Calculated properties

| Crystal | Symmetry | Case | Method | Result |
|---|---|---|---|---|
| FePt2Zn | P4/mmm | (102) face, outermost layer FePt2Zn, subsurface FePt2Zn | r²SCAN | tensile surface stress τ averaged over in-plane directions 2.9 N/m |
| barium hexafluorogermanate (BaGeF6) | R-3m | (01-12) face, outermost layer F, subsurface 2 F | r²SCAN | surface energy per unit area 0.5 J m-2 |